{"compound": "one Co atom on free-standing pristine monolayer 1H-WSe2, at 6% biaxial tension", "system": "where it lands, in a periodic sheet of 81 atoms", "method": "r²SCAN+rVV10", "remark": "the spin state depends on the k-mesh", "highest occupied eigenvalue aligned to the electrostatic vacuum potential on the atom's side [eV]": -4.45, "lowest unoccupied molecular orbital (LUMO) energy with respect to the vacuum on the atom's side of the sheet [eV]": -4.34}
{"compound": "TiN(111), with a full layer of F in the places of the next N", "method": "r²SCAN+rVV10", "remark": "an idealized termination", "work function [eV]": 4.28}
{"compound": "F on O's site in amorphous In-Ga-Zn oxide (In:Ga:Zn = 1:3:2)", "system": "charge +1, as a fluoride ion, with F bonded to Ga at 1.88 Å, Zn at 2.20 Å, Zn at 2.21 Å, Zn at 2.24 Å", "method": "DFT-r2SCAN", "remark": "a learned potential made the glass", "harmonic wavenumber of the highest localised defect vibration (host immobilised) [cm-1]": 445, "net charge on that F (Bader partitioning) [e]": -0.79}
{"compound": "indium zinc oxide (amorphous, 2 In per 1 Zn)", "system": "O atom (bonded to 2 In and 3 Zn; 3.24 Å from the defect) at interstitial H (charge +1; as a hydroxyl; nearest metals Zn at 2.4 Å, Zn at 2.5 Å, In at 2.6 Å, In at 2.7 Å and In at 2.9 Å)", "method": "DFT-r2SCAN", "remark": "not checked against measurements; a learned potential made the glass; without the cell's charged background, about 0.2 eV higher per unit of positive charge; with the core hole its sign may differ", "initial-state oxygen 1s core-electron binding energy minus its mean value in the film without defects [eV]": 0.47, "O 1s binding energy shift in the initial-state approximation, relative to the same atom without the defect [eV]": 0.13}
{"compound": "Mo(O)H⁺ formation from gas-phase Mo(O)H2 (e⁻ + Mo(O)H2 → Mo(O)H⁺ + H + 2e⁻)", "method": "ωB97M-V//ωB97X-D3(BJ)", "remark": "not checked against measurements", "0 K thermochemical threshold energy [eV]": 10.84}
{"compound": "Ir/1T-PtS2 monolayer with one upper-face S monovacancy (one Ir atom, no substrate)", "system": "adsorption from the upper side, 47 sheet atoms per supercell", "method": "r²SCAN+rVV10", "highest occupied eigenvalue aligned to the electrostatic vacuum potential on the atom's side [eV]": -6.13, "lowest unoccupied molecular orbital (LUMO) energy with respect to the vacuum on the atom's side of the sheet [eV]": -5.25}
{"compound": "a shorted capacitor of tetragonal (P4mm) KNbO3 (001) between Ir(001) electrodes", "system": "17 cation planes thick, ending in KO, fcc Ir strained to fit the film, abrupt single-domain model", "method": "r²SCAN+rVV10", "remark": "the same calculation in HSE06 missed its lab check; carriers spilled into the film in r2SCAN+rVV10, so barriers and fields reflect a pinned band edge, not the interface", "conduction-band offset from the electrode Fermi level (P away from the interface) [eV]": 0.54, "electron Schottky barrier height with polarization pointing toward the interface [eV]": -0.02, "p-type Schottky barrier with polarisation pointing away from the interface [eV]": 1.44, "Φ_p (P pointing toward the interface) [eV]": 2.00}
{"compound": "the reaction MoO2I* → MoOI* + O* on Mo(321)", "method": "r²SCAN+rVV10//rev-vdW-DF2", "remark": "this method puts whole depositions too far uphill", "energy of reaction with all species adsorbed separately [eV]": -0.87}
{"compound": "InAs (F-43m) with C on 1.56% of the As sites (2.8×10²⁰ cm⁻³)", "system": "periodic array of neutral dopants, at the undoped r2SCAN+rVV10 lattice, no spin-orbit coupling", "method": "TASK on r²SCAN geometries", "remark": "not checked against measurements", "hole Fermi energy (E_v − E_F) with the acceptors replaced by host atoms and their holes compensated by jellium [eV]": 0.119}
{"compound": "a single In adatom on bare InAs(110)", "method": "transition-state theory on HSE06//r²SCAN+rVV10 with r²SCAN+rVV10's prefactor", "remark": "the same calculation in r2SCAN+rVV10 missed its lab check on barriers", "single-path hopping rate in the second most favorable direction at 25 °C [s⁻¹]": 46000, "single-path hopping rate in the second most favorable direction at 100 °C [s⁻¹]": 1.5e+06, "single-path hopping rate in the second most favorable direction at 250 °C [s⁻¹]": 8e+07, "single-path hopping rate in the second most favorable direction at 400 °C [s⁻¹]": 7.2e+08}
{"compound": "CH4 adsorbed on Co/Si-terminated CoSi2(110)", "method": "detailed balance with unit sticking on r²SCAN+rVV10//rev-vdW-DF2", "remark": "the same calculation in rev-vdW-DF2 missed its lab check on binding energies", "log10 of the rate constant for desorption in s⁻¹ at 200 °C": 10.8, "log10 of the rate constant for desorption in s⁻¹ at 300 °C": 11.0, "log10 of the rate constant for desorption in s⁻¹ at 400 °C": 11.0}
{"compound": "the reaction CH3C(CH)O* → CH3C(C)O* + H* on Si-terminated MnP-type RhSi(011) (axes b < a < c)", "method": "RPBE//rev-vdW-DF2", "E_a from the adsorbed reactant [eV]": 1.51}
{"compound": "Gd,Ti-codoped polar orthorhombic (Pca2_1) HfO2 with Gd on 6.25% and Ti on 3.12% of the cation sites and compensating vacancies on 1.56% of the O sites", "system": "0 GPa, Hf29Gd2TiO63 quasirandom supercell, single configuration", "method": "DFT-HSE06", "remark": "not checked against measurements", "VRH bulk modulus [GPa]": 184, "arithmetic mean of the Voigt and Reuss shear moduli [GPa]": 99}
{"compound": "hydroxyl-covered α-Al2O3(0001) surface bearing 15.3 bridging OH groups nm⁻²", "system": "reaction O-SiMe2(NMe2)* + H2O → O-SiMe2(OH)* + HNMe2 (co-reactant's ligand exchange; following O-H* + SiMe2(NMe2)2 → O-SiMe2(NMe2)* + HNMe2; the grafted Si is bonded to one O of the surface), cell cross-section 1.37 nm² parallel to the surface", "method": "r²SCAN+rVV10", "d_Si-O (new bond, final state) [Å]": 1.66, "d_H-O (new bond, final state) [Å]": 0.97}
{"compound": "wurtzite ZnO doped with 33.3% Mg on the cation sites", "system": "film orientation (0001), 0% biaxial strain, Zn32Mg16O48 simulation cell, one quasi-random structure", "method": "DFT (LDA)", "remark": "not checked against measurements", "thickness-mode electromechanical coupling coefficient kt² [%]": 11.9}
{"compound": "Ti–Ag pair (neutral atoms, isolated)", "system": "ΔE = E_pair − ΣE_atom, lowest electronic state identified", "method": "scalar-relativistic PBE0", "remark": "not checked against measurements", "interaction potential at an internuclear distance of 2 Å [eV]": 0.660, "interaction potential at an internuclear distance of 2.2 Å [eV]": -0.646, "interaction potential at an internuclear distance of 2.4 Å [eV]": -1.223}